Fe9GdTh2 (R3m) by PET-OMat-S (machine-learned potential) → B_0 92 GPa